- Pm-3n Mo3Ga(100) on I-42m Zr3GeO8(001): r2SCAN+rVV10 with HSE06 band edges (remark: this method failed a lab check: a barrier's change between two metals on one substrate) n-type Schottky barrier 1.48 eV, p-type Schottky barrier 4.24 eV
- YZn(100)/rhombohedral InSe(0001) stack, fit 2: r2SCAN+rVV10 with HSE06 band edges (remark: this method failed a lab check: a barrier's change between two metals on one substrate) n-type Schottky barrier 0.534 eV, p-type Schottky barrier 0.590 eV
- Li on a BP(110) substrate: r2SCAN with HSE06 band edges (remark: this method failed a lab check: a barrier's change between two contacts on one III–V crystal; this method failed a lab check: a barrier's change between two nitrides or other such compounds on Si or Ge) n-type Schottky barrier 1.15 eV, p-type Schottky barrier 0.793 eV
- Rh(100)/cubic C(100) stack, fit 2: r2SCAN+rVV10 with HSE06 band edges (remark: this method failed a lab check: a barrier's change between two metals on one substrate) n-type Schottky barrier 4.33 eV, p-type Schottky barrier 0.971 eV
- P21/c Pt5Se4(001) on F-43m GaN(100), fit 2: r2SCAN+rVV10 with HSE06 band edges (remark: this method failed a lab check: a barrier's change between two metals on one substrate) n-type Schottky barrier 1.35 eV, p-type Schottky barrier 1.65 eV
- YAs on a ZnS(110) substrate: r2SCAN with HSE06 band edges (remark: this method failed a lab check: a barrier's change between two contacts on one III–V crystal; this method failed a lab check: a barrier's change between two nitrides or other such compounds on Si or Ge) n-type Schottky barrier 1.26 eV, p-type Schottky barrier 2.10 eV
- Rh(111)/CaWO4(001) interface: r2SCAN+rVV10 with HSE06 band edges n-type Schottky barrier 1.66 eV
- TiSi2(010) (Cmcm)/AgLaOS(001) stack: r2SCAN+rVV10 with HSE06 band edges (remark: this method failed a lab check: a barrier's change between two metals on one substrate) n-type Schottky barrier -0.0625 eV, p-type Schottky barrier 2.46 eV